{"formula": "LaNi2 (111) [Fd-3m] on a PrB6 (111) [Pm-3m] substrate", "xc": "r²SCAN+rVV10", "work of separation [J/m²]": 2.17, "shortest distance across [Å]": 2.02, "contact potential [eV]": -0.87}